First-principles data

We ran r2SCAN on a neutral S vacancy (next to 3 Be and 1 Zn) in Be2Zn3S3Se2 [R3m] (40-atom cell, from the pure elements) and found that its formation enthalpy is 4.75 eV.

When ordered Zn$_{0.5}$Hg$_{0.5}$Se$_{0.125}$S$_{0.125}$Te$_{0.75}$ [Cm, No. 8] is calculated with PET-OMat-S (machine-learned potential), the volume per atom is 31.2 Å3/atom.

When Mg substituting for Ti (Mg$_{Ti}$) in Ti$_3$AuC [Pm$\bar{3}$m, No. 221] (substitution level 1/21) is calculated with r²SCAN+SOC, the N(E) within ~0.4 eV of E$_F$ is 0.541 states/eV per atom.

When Pb substituting for Ge in Sc3CoIn3Ge2 [P31m] (1 in 6) is calculated with PBEsol, the energy of substitution is 1.27 eV.

We ran PBEsol on Ca2WO5 [C2] and found that its average electron effective mass is 2.19 m₀.

When the (110) surface plane of K$_2$OsBr$_6$ (potassium hexabromoosmate) [C2/m, No. 12] (11.7 Å thick layer) is calculated with r2SCAN, the surface energy is 0.08 J/m2.

When a (001)-oriented slab of Ta$_2$W (t ≈ 10 Å, outermost Ta atoms replaced with V) is calculated with HSEsol, the N(E) within ~0.2 eV of E$_F$ is 0.935 states/eV per atom, the spin polarization near E$_F$ is 20.93 % and the maximum local spin moment is 1.884 μ_B.

When neutral antisite Se on the Sn sublattice (Se$_{Sn}$) in HfSn$_2$Se$_6$ [P$\bar{3}$m1, No. 164] (periodic cell with 36 atoms) is calculated with rVV10, the calculated largest eigenvalue gap in the neighborhood of the Fermi level is 0.284 eV and the calculated ε(lowest unoccupied) − ε(highest occupied) is 0.284 eV.

When YAgAl [P$\bar{6}$m2, No. 187] is calculated with r²SCAN+D3(BJ)-ATM, the formation energy is -0.45 eV per atom.

We ran r2SCAN on the neutral Sb vacancy (V$_{Sb}$) in Ba$_5$Sb$_3$ [P6$_3$/mcm, No. 193] (periodic cell with 32 atoms) and found that its N(E) within ~0.4 eV of E$_F$ is 0.518 states/eV per atom.

When the BaY$_2$NiO$_5$(100) surface [Immm, No. 71] (7.5 Å thick layer) is calculated with PBEsol (remark: not the ground state), the maximum local spin moment is 1.495 μ_B.

When In substituting for Sn (In$_{Sn}$) in Li$_2$SnI$_4$ [P$\bar{1}$, No. 2] (substitution level 1/5) is calculated with HSE06, the calculated largest eigenvalue gap in the neighborhood of the Fermi level is 1.538 eV and the calculated ε(lowest unoccupied) − ε(highest occupied) is 0.000 eV.

When the neutral Pd vacancy (V$_{Pd}$) in BaSrPdAl [R3m, No. 160] (periodic cell with 28 atoms) is calculated with HSE06, the N(E) within ~0.4 eV of E$_F$ is 0.773 states/eV per atom.

When the Co$_5$Ni(10$\bar{1}$0) surface [P$\bar{6}$2m, No. 189] (14.8 Å thick layer) is calculated with HSE06 (remark: doubtful: the run may have ended in a false, metastable or unconverged electronic or spin state), the work function is 4.18 eV.

When Bi$_3$SeS$_3$ [P2$_1$/m, No. 11] is calculated with r2SCAN (remark: without LO-TO splitting), the maximum zone-center phonon frequency (no LO-TO splitting) is 274 cm^-1.

When an isolated sheet of SbSeCl [R$\bar{3}$m, No. 166] (5L) is calculated with HSE12+SOC, the calculated VBM–CBM gap is 1.56 eV.

When K2AlF6 [P-3m1] is calculated with r2SCAN, the formation energy is -3.07 eV per atom.

We ran rev-vdW-DF2 on Pb substituting for In (Pb$_{In}$) (site 4 of 5) in In$_5$GaTe$_4$Se$_2$ [P3m1, No. 156] (substitution level 1/15) and found that its N(E) within ~0.4 eV of E$_F$ is 0.428 states/eV per atom.

When the CdHg$_2$S$_3$(100) surface [Imm2, No. 44] (4.1 Å thick layer) is calculated with HSE06, the IP is 6.20 eV.

When F substituting for O (F$_{O}$) (3-fold site) in LiAlSi$_2$O$_6$ [C222, No. 21] (substitution level 1/18) is calculated with r2SCAN, the unit-cell edge length a is 5.279 Å, the b lattice parameter is 9.095 Å, the unit cell dimension c is 5.460 Å, the avg. dopant–NN distance (3 neighbors) is 1.962 Å and the relative change in mean atomic volume is 0.771 %.

We ran r²SCAN+D3(BJ) on In$_2$Ga$_4$Te$_3$SSe$_2$ [Cm, No. 8] and found that its reciprocal of the direction-averaged inverse hole effective mass is 0.770 m₀ and its excess enthalpy over a mechanical mixture of Cm InGa$_2$Te$_2$Se and Cm InGa$_2$S$_2$Se is 17.44 meV/atom.

We ran r²SCAN+SOC on Au substituting for Ru (Au$_{Ru}$) in L12 NbRu$_3$ [Pm$\bar{3}$m, No. 221] (substitution level 1/24) and found that its energy of substitution is -0.23 eV.

When Al substituting for Pt (Al$_{Pt}$) in BaPt [P6$_3$/mmc, No. 194] (25% Al substitution) is calculated with PBEsol (remark: doubtful), the net magnetic moment of the simulation cell (spin only) is 0.110 μ_B and the maximum local spin moment is 0.007 μ_B.

We ran PBEsol on Zr substituting for Ti (Zr$_{Ti}$) in TiCo$_2$Pt [P4$_2$/mmc, No. 131] (substitution level 1/8) and found that its N(E) within ~0.4 eV of E$_F$ is 0.955 states/eV per atom, its spin polarization near E$_F$ is -41.99 %, its net magnetic moment of the simulation cell (spin only) is 12.87 μ_B and its maximum local spin moment is 1.030 μ_B.